Simulation summary

1. gaseous S(NHMe)(NEtMe), name: (ethylmethylamido)(methylamido)sulfur: ωB97M-V//ωB97X-D3(BJ) energy of the optimised cation relative to the vertically ionised molecule -1.13 eV
2. gaseous dmap, name: 1-dimethylamino-2-propoxyl radical: ωB97M-V//ωB97X-D3(BJ) energy of the rearranged cation relative to the cation at the neutral geometry -3.94 eV